Formula & Symmetry & Case & Functional & Remark & Enthalpy of formation [eV/atom] \\
\hline
ZrYN$_2$ & R$\bar{3}$m & - & DFT (PBEsol) & - & -1.9 \\
Ga$_2$InMgAu$_4$Y$_8$ & P2/m & - & PET-MAD-S 1.6 (machine-learned potential) & - & -0.7 \\
Hg$_2$NI & P6$_3$/mmc & - & DFT-LDA & doubtful: it includes the strain energy of another functional's geometry & 0.1 \\
Li$_2$KSb & Pmmn & - & MACE-MPA-0 (machine-learned potential) & - & -0.6 \\
In$_4$BNP$_4$ & Cm & - & DFT (PBEsol) & - & 0.0 \\
AlHf$_4$C$_2$Se & P$\bar{6}$m2 & - & DFT-LDA & doubtful: it includes the strain energy of another functional's geometry & -1.0 \\
MgCa$_4$ & I4/m & - & PBEsol+D3(BJ) & doubtful: it includes the strain energy of another functional's geometry & 0.0 \\
TiAlN2 & R-3m & - & MACE-MPA-0 (machine-learned potential) & - & -1.4 \\
Cd$_5$Zn$_3$SeTe$_7$ & Pmm2 & - & DFT (r2SCAN) & - & -0.6 \\
Zn$_4$RuHf$_5$ & P4/mmm & - & r2SCAN+rVV10 & - & -0.4 \\
CoSc$_5$ & C2/m & - & hybrid DFT (HSE06) & doubtful: it includes the strain energy of another functional's geometry & 0.0 \\
Pt$_2$Mo$_2$TiTa$_3$ & I4mm & - & DFT (r2SCAN) & - & -0.5 \\
Zr2Se3Te & C2/m & sheet, 1 layer & vdW-DF-C09 & doubtful: it includes the strain energy of another functional's geometry & -1.2 \\
VCr8 & I4/mmm & - & TM & doubtful: it includes the strain energy of another functional's geometry & 0.0 \\
SnCs$_2$BrI$_3$ & Immm & - & DFT (r2SCAN) & - & -1.5 \\
AgAuZr$_2$ & P4/mmm & - & OFR2 & doubtful: it includes the strain energy of another functional's geometry & -0.3 \\
half-Heusler IrZrAs & - & - & DFT (PBEsol) & - & -0.9 \\
ordered PbS$_{0.25}$Se$_{0.75}$ & C2/m & - & SCAN & doubtful: it includes the strain energy of another functional's geometry & -0.6 \\
Ta3Ti2C5 & R-3m & - & DFT (PBEsol) & - & -0.8 \\
Y$_2$SrO$_4$ & Cmcm & - & DFT (PBEsol) & - & -3.4 \\
Cu$_3$LaGe$_2$ & P6$_3$/mmc & - & MACE-MPA-0 (machine-learned potential) & - & -0.4 \\
Hf5ZrSi3 & Amm2 & - & DFT (PBEsol) & - & -0.7 \\
CoVSi & R$\bar{3}$m & - & GAM & doubtful: it includes the strain energy of another functional's geometry & 0.1 \\
Co2AgNi6Cu6 & Fmm2 & - & DFT (PBEsol) & - & 0.1 \\